Simulation summary

[r2SCAN] MgZr2Cu3 (P-3m1): E_form = -0.14 eV atom⁻¹
[r2SCAN] KHoSiS4 (P21): E_form = -1.65 eV atom⁻¹
[r2SCAN] Zr4Fe7Si6 (Im-3m): E_form = -0.51 eV atom⁻¹
[r2SCAN] tetragonal intermetallic Fe₂MnGa (I4/mmm): E_form = -0.05 eV atom⁻¹